Calculated properties

crystal, symmetry, system, theory, remark, electron effective mass m* [m0]
ordered InSe₀.₅S₀.₅, P6̄m2, -1% biaxial strain in the (0001) plane, r²SCAN+D3(BJ), -, 0.16
GeSc₂Se₂Te₂, I4̄m2, -, mBJ, -, 0.54
sodium tetrachlorobismuthate, -, atomically thin sheet, r2SCAN, -, 0.60
CdI2-type hafnium(IV) sulfide, -, +3% biaxial strain in the (0001) plane, r2SCAN, doubtful, 0.76
SnCdO2, P4mm, -, PBEsol, -, 0.36
matlockite (PbFCl), -, at 6 GPa, revPBE, -, 0.39
GeSe, -, "sheet, +1.6% biaxial strain in its plane", PBE, -, 0.22
zinc tin trioxide, C2/m, +2% uniaxial strain along [010], PBEsol, -, 0.16
RbAlSiO₄, P6₃, -, r2SCAN, -, 0.47
ordered Ga₀.₅In₁.₅O₃, Cm, +2.4% biaxial strain in the (001) plane, LDA, -, 0.16
copper silver sulfide, Pnma, +1% uniaxial strain along [010], WC, doubtful, 0.46
barium fluorotitanate, R3̄, on the lattice of BaSnF6, PBE, doubtful, 5.47
ordered Sn₀.₂₅Si₀.₇₅O₂, Cmmm, -, GLLB-SC, -, 0.41
cubic hafnium(IV) oxide, Fm3̄m, -, r²SCAN+SOC, -, 0.87
W₂Mo₂SSe₇, P3m1, -1% biaxial strain in the (0001) plane, GFN1-xTB (tight binding), -, 0.96
Mg₃Cd₂Zn₃O₈, P3m1, +3% uniaxial strain along [1-100], PBE, -, 0.19
InGa₂P₃, P3m1, -, PBEsol, -, 0.16
Sr2ZrTiO6, Amm2, started as Amm2, PBE, doubtful, 0.79
Ca₄CCl₄, I4/mmm, -, PBEsol, -, 0.37
Sc3TaO7, C2221, +1% biaxial strain in the (001) plane, revTPSS, -, 1.48
HfTiO4, Pmmn, -, PBEsol, -, 0.92
YScAl₄N₆, Cm, on the lattice of YScGa4N6, mBJ, -, 1.11
cubic antiperovskite Ca₃NAs, -, -, PBE, -, 0.24
YInN₂, P4/nmm, -, PBEsol, -, 0.27